Simulation summary

Q: What does r2SCAN on r2SCAN+rVV10 geometries give for a Cl atom (bonded to Zr) of intact adsorbed ZrCl4 on bare (111)-oriented iridium surface (coverage 0.98 per nm²)?
A: The ground-state partial charge on Cl from Bader analysis is -0.62 e, the Bader charge on Cl in the core-hole state, including the charge of the hole is 0.04 e and the number of electrons gained by the adsorbate on core-hole formation from Bader analysis, which overestimates the charge transfer is 0.64.

Task: estimate the r2SCAN on r2SCAN+rVV10 geometries result for a Cl atom (in Cl2Hf; bonded to Hf; accepting an H bond from O) of the adsorbed product of the step O-H* + O-HfCl3* → (O)2HfCl2* + HCl (earlier: HfCl4 binds at O-H and loses Cl as HCl) on hydroxylated α-Al2O3(0001), with 15.3 bridging OH per nm² (coverage 0.73 per nm²) (remark: the product may have lower forms).
Answer: ground-state partial charge on Cl from Bader analysis -0.72 e, Bader charge on Cl in the core-hole state, including the charge of the hole 0.05 e and number of electrons gained by the adsorbate on core-hole formation from Bader analysis, which overestimates the charge transfer 0.23

Q: What does r2SCAN on r2SCAN+rVV10 geometries give for a Cl atom (bonded to B; accepting an H bond from O) of intact adsorbed BCl3 on hydroxylated (-111) surface of monoclinic HfO₂ with 2.3 terminal and 2.3 bridging OH groups per nm² (coverage 0.76 per nm²) (remark: a bond of the surface opens)?
A: The ground-state partial charge on Cl from Bader analysis is -0.72 e, the Bader charge on Cl in the core-hole state, including the charge of the hole is 0.04 e and the number of electrons gained by the adsorbate on core-hole formation from Bader analysis, which overestimates the charge transfer is 0.15.